Calculated properties

## a-InGaZnO4 (low density, 5.53 g/cc), O atom (of a hydroxyl; neighbours Ga at 1.86 Å (which has 4 O), Ga at 1.90 Å (4 O); H at 1.033 Å; 1.03 Å from the defect) at interstitial H (charge +1; as a hydroxyl; nearest metals Ga at 2.3 Å, Ga at 2.3 Å, Zn at 2.5 Å, In at 2.9 Å and In at 3.0 Å)
r2SCAN ΔSCF results
remark: a learned potential made the glass; includes a lasting rearrangement of the glass; without the cell's charged background, about 0.2 eV higher per unit of positive charge
oxygen 1s core-level binding energy minus its mean value in the film without defects: 1.35 eV

## sapphire (Al2O3), Rh interstitial, charge -1, atom: O with 4 Al at 1.85 to 2.33 Å, 1 Rh at 2.00 Å and 2 O at 2.17 to 2.34 Å, part of the defect
r2SCAN ΔSCF results
remark: such values missed their lab check
O 1s binding energy shift with respect to the pristine bulk: -1.64 eV
O 1s initial-state CLS vs. defect-free bulk: -1.12 eV
final-state contribution to the O 1s core-level shift relative to the perfect crystal: -0.52 eV

## (001)-oriented monoclinic HfO2 on amorphous SiO2, O atom (bonded to 1 H at 0.97 Å and 2 Hf at 2.19 Å; bonded to the added H; 0.7 Å into the monoclinic HfO2 from the interface) at an O vacancy with added 2 H (charge +4; 1.6 Å into the monoclinic HfO2 from the interface) in a stack
HSE06 ΔSCF results
remark: atoms' shifts narrowly missed their lab check; one small model of the interface; the passivant doesn't stay bonded at the defect
O 1s CLS vs. the same atom with the defect absent: 3.74 eV

## amorphous In-Ga oxide (In:Ga = 1:2), O atom (of a hydroxyl; neighbours In at 2.13 Å (which has 6 O), In at 2.17 Å (6 O); H at 0.980 Å; 0.98 Å from the defect) at interstitial H (charge +1; as a hydroxyl; nearest metals Ga at 2.4 Å, In at 2.5 Å, Ga at 2.6 Å, In at 2.7 Å and Ga at 2.8 Å)
LAK ΔSCF on r2SCAN geometries results
remark: a learned potential made the glass; without the cell's charged background, about 0.2 eV higher per unit of positive charge
oxygen 1s core-level binding energy minus its mean value in the film without defects: 0.76 eV

## amorphous Ga-Zn oxide (Ga:Zn = 1:2), O atom (neighbours Zn at 1.90 Å (which has 4 O), Ga at 1.97 Å (5 O), Zn at 2.02 Å (4 O), Zn at 2.24 Å (4 O)), defect-free, quenched sample 2
HSE06 ΔSCF on r2SCAN geometries results
remark: not checked against measurements; a learned potential made the glass
oxygen 1s core-level binding energy minus its mean value in the film without defects: 0.24 eV

## clean Al(111), O atom (bonded to 3 Al of the surface; one of 3 alike) of reacted O3 (split into 3 × O (on Al)), θ = 0.91 nm⁻²
PBEsol ΔSCF on r2SCAN+rVV10 geometries results
remark: not checked against measurements; other products may be lower
ΔBE(O 1s) relative to O-bonded O in O3 gas, after adding the adsorbate-free surface work function Φ: -6.43 eV

## amorphous In-Ga-Zn oxide (In:Ga:Zn = 3:1:2), O atom (of a hydroxyl; neighbours Zn at 2.08 Å (which has 4 O), In at 2.24 Å (6 O), In at 2.24 Å (5 O); H at 0.971 Å; 0.97 Å from the defect) at interstitial H (charge -1; as a hydroxyl; nearest metals Zn at 2.4 Å, Zn at 2.4 Å, In at 2.6 Å, In at 2.7 Å and In at 2.9 Å)
r2SCAN ΔSCF results
remark: a learned potential made the glass; the structure isn't a minimum in HSE06; it may ionize in a larger cell; metals trap two of the electrons, and in HSE06 such forms are almost never as stable as charge +1; includes a lasting rearrangement of the glass; without the cell's charged background, about 0.2 eV higher per unit of positive charge
oxygen 1s core-level binding energy minus its mean value in the film without defects: 1.43 eV

## monoclinic ZrO2(001) on amorphous SiO2, O atom (bonded to 3 Zr at 2.06 to 2.11 Å; 5.9 Å into the monoclinic ZrO2 from the interface) in a stack
r2SCAN ΔSCF on HSE06 geometries results
remark: atoms' shifts narrowly missed their lab check; one small model of the interface
ΔBE of O 1s (reference: mean line inside monoclinic ZrO2): -0.20 eV